Calculated properties

We ran HSEsol on a neutral vacant copper site in tetragonal CuIn₂ (I4₁/acd) (24-atom host supercell) and found that its DOS within ~0.4 eV of EF is 0.285 states/eV per atom.
When a neutral Ge-on-Si antisite (site 2 of 8) in Sn3Ge3Si8 (P1) (42-atom cell) is calculated with r2SCAN, the DOS within ~0.4 eV of EF is 0.040 states/eV per atom.
When a neutral vacant rhodium site (site 1 of 3) in tetragonal Y₄Rh₃Pd (P4/mmm) (32-atom host supercell) is calculated with r2SCAN, the DOS within ~0.4 eV of EF is 0.487 states/eV per atom.
When a neutral vacant iridium site in tetragonal Ba₂Ir₂SnSi (P4mm) (24-atom host supercell) is calculated with HSE06, the DOS within ~0.4 eV of EF is 0.475 states/eV per atom.
When Cl substituting for Te in ScPd5Te (P4/mmm) (1 in 4) is calculated with r²SCAN+SOC, the DOS within ~0.4 eV of EF is 0.374 states/eV per atom.
We ran r2SCAN on a silicon-on-bismuth substitution in monoclinic Sr₂In₂Bi₂As (C2/m) (1 of 8 replaced) and found that its DOS within ~0.4 eV of EF is 0.294 states/eV per atom.
When Ge substituting for Al (site 1 of 2) in Al (P4132) (1 in 40) is calculated with PBEsol (remark: doubtful), the DOS within ~0.4 eV of EF is 0.390 states/eV per atom.
We ran LDA on PdPtGe (P31m) and found that its DOS within ~0.4 eV of EF is 0.239 states/eV per atom.
We ran PBEsol on Y substituting for Ca in CaLaAuCu (F-43m) (1 in 8) and found that its DOS within ~0.4 eV of EF is 0.676 states/eV per atom.
When C15 TaCo2 (Fd-3m) is calculated with MS-PBEl, the DOS within ~0.4 eV of EF is 1.050 states/eV per atom, the spin polarisation in the vicinity of the Fermi level is 8.97 % and the max. atomic spin moment ms is 1.297 μ_B.
When LaMoN2 (P4/mmm) is calculated with HSE06, the DOS within ~0.4 eV of EF is 0.263 states/eV per atom, the arithmetic mean of the Voigt and Reuss shear moduli is 126.6 GPa, the aggregate Young's modulus Y (VRH) is 313.4 GPa, the Hill-averaged Poisson ratio is 0.238, the speed of sound (longitudinal, polycrystalline) is 6.908 km s⁻¹ and the speed of sound (shear waves, polycrystal) is 4.052 km s⁻¹.
We ran HISS on a neutral Mn-on-Ir antisite (13-fold site) in Ti5MnIr6 (Immm) (24-atom cell) and found that its DOS within ~0.4 eV of EF is 0.281 states/eV per atom, its spin polarisation in the vicinity of the Fermi level is 2.61 %, its total spin magnetic moment of the cell is 6.325 μ_B and its max. atomic spin moment ms is 4.181 μ_B.
We ran r2SCAN on a gold-on-silicon substitution in L21 MnCo₂Si (25% Au substitution) and found that its DOS within ~0.4 eV of EF is 0.522 states/eV per atom, its spin polarisation in the vicinity of the Fermi level is -9.14 %, its total spin magnetic moment of the cell is 21.86 μ_B and its max. atomic spin moment ms is 3.420 μ_B.
We ran PBEsol on Zn substituting for Ga in Zr6AuGa (Pm-3) (1 in 4) and found that its DOS within ~0.4 eV of EF is 0.912 states/eV per atom.
We ran PBEsol on Cu substituting for Ni in BaNiGa2 (Cmcm) (1 in 8) and found that its DOS within ~0.4 eV of EF is 0.561 states/eV per atom.
We ran PBEsol+SOC on tetragonal HfUN₂ (P4/mmm) and found that its DOS within ~0.4 eV of EF is 0.958 states/eV per atom and its E_mix (ref. UN and HfN, both Fm3̄m) is -11.17 meV atom⁻¹.
When a carbon-on-nitrogen substitution (site 2 of 4) in rhombohedral Ga₅N₄As (R3m) (1 of 16 replaced) is calculated with r²SCAN+SOC, the DOS within ~0.4 eV of EF is 0.057 states/eV per atom.
When a neutral vacant platinum site (site 4 of 4) in tetragonal Pt₉AuCu₂ (P4/mmm) (48-atom host supercell) is calculated with HISS, the DOS within ~0.4 eV of EF is 0.545 states/eV per atom.
When a neutral vacant antimony site in filled skutterudite BaFe₄Sb₁₂ (34-atom host supercell) is calculated with TM, the DOS within ~0.4 eV of EF is 0.620 states/eV per atom, the spin polarisation in the vicinity of the Fermi level is -21.42 %, the total spin magnetic moment of the cell is 4.681 μ_B and the max. atomic spin moment ms is 1.931 μ_B.
We ran LDA on tetragonal Zr₂Sn (I4/mcm) and found that its DOS within ~0.4 eV of EF is 0.651 states/eV per atom.
When Zn substituting for Fe in Co2FeSi (Fm-3m) (1 in 8) is calculated with rev-vdW-DF2, the DOS within ~0.4 eV of EF is 1.037 states/eV per atom, the spin polarisation in the vicinity of the Fermi level is -62.70 %, the total spin magnetic moment of the cell is 38.34 μ_B and the max. atomic spin moment ms is 2.690 μ_B.
We ran r2SCAN on orthorhombic Pt₇Cu₅ (Pmm2) and found that its DOS within ~0.4 eV of EF is 0.704 states/eV per atom.
We ran rSCAN on In substituting for Al (site 3 of 5) in TiAl3 (I4/mmm) (8.33% In) and found that its DOS within ~0.4 eV of EF is 0.369 states/eV per atom.
When a neutral Se vacancy (site 4 of 8) in HfTaTi2Se8 (Cm) (36-atom cell) is calculated with r²SCAN+D3(BJ), the DOS within ~0.4 eV of EF is 0.386 states/eV per atom.
When a neutral vacant hafnium site in trigonal HfPtSe₂Te₂ (P3̄m1) (24-atom host supercell) is calculated with rVV10, the DOS within ~0.4 eV of EF is 0.422 states/eV per atom.
We ran HSE06 on neutral selenium on the bismuth site (site 1 of 2) in parkerite-type Ni₃Bi₂Se₂ (28-atom host supercell) and found that its DOS within ~0.4 eV of EF is 0.267 states/eV per atom.
We ran mBEEF on a bismuth-on-selenium substitution (site 3 of 6) in monoclinic NbWMoSe₆ (Cm) (1 of 18 replaced) and found that its DOS within ~0.4 eV of EF is 0.351 states/eV per atom.
We ran r2SCAN on orthorhombic MnNiGe (Pnma) and found that its DOS within ~0.4 eV of EF is 0.435 states/eV per atom, its spin polarisation in the vicinity of the Fermi level is -15.05 % and its max. atomic spin moment ms is 3.599 μ_B.
We ran r2SCAN on the neutral palladium self-interstitial in tetragonal BaPdSn₃ (I4mm) (25-atom host supercell) and found that its DOS within ~0.4 eV of EF is 0.315 states/eV per atom.
When orthorhombic Pt₄Zn₂CdAl (Amm2) is calculated with r²SCAN+SOC (remark: doubtful), the DOS within ~0.4 eV of EF is 0.228 states/eV per atom.
When a lead-on-aluminum substitution in hexagonal LaAg₃Al₂ (P6/mmm) (1 of 12 replaced) is calculated with r²SCAN+SOC, the DOS within ~0.4 eV of EF is 0.537 states/eV per atom.
When a thallium-on-aluminum substitution in rhombohedral Sr₂Al₃Sn (R3̄m) (1 of 12 replaced) is calculated with HSEsol, the DOS within ~0.4 eV of EF is 0.332 states/eV per atom.